LDA gives Co2Ga3 (P-3m1) a magnetic moment of 0.00 μB per atom.
r²SCAN gives PaAs (Fm-3m) a magnetic moment of 0.00 μB per atom.
r²SCAN predicts that La2Zn17 (R-3m) has a magnetic moment of 0.00 μB per atom.
r2SCAN+rVV10 predicts that Mo6NdTe8 (R-3) (remark: 4f moments left out) has a magnetic moment of 0.00 μB per atom.